1. Pb2RuTaO6 in P4/mmm, no. 123: LDA (remark: doubtful: the smearing may have much effect on the result) total magnetic moment per atom 0.00 μB/atom